DFT results

Compound; Case; Theory; Remark; Result
hydroxylated m-HfO₂(1̄11) with terminal and bridging OH coverages of 2.3 and 2.3 nm⁻²; "S atom (in F3S; bonded to 3 F, and to O of the surface) of reacted SF4 (split into F3S (on O) and F (on Hf)), surface coverage 0.76 nm⁻²"; r2SCAN ΔSCF on r2SCAN+rVV10 geometries; "not checked against measurements; other products may be lower; less sure, as electrons probably drifted into a level that the hole pulls down"; "S 2p3/2 chemical shift referenced to the sulfur atom bonded to 4 F in the free SF₄ molecule -3.13 eV; final-state term of ΔBE(S 2p3/2) vs. gas-phase SF₄ (reference S bonded to 4 F) -2.04 eV"
hexagonal lanthanum oxide; substitutional tin impurity at the lanthanum site (SnLa), charge 0, spin 1/2, about C3v symmetry, nucleus: O with 1 Sn at 2.09 Å and 3 La at 2.46 to 2.56 Å, 2.09 Å from the atom with the most spin, mean of 3 alike; r2SCAN on HSE06 geometries; "this charge is never the stable one; in a test radical the isotropic part was over 25% off the all-electron value"; "isotropic part of the ¹⁷O hyperfine tensor -68.7 MHz; anisotropic ¹⁷O hyperfine coupling constant b (A∥ = a + 2b) -17.8 MHz"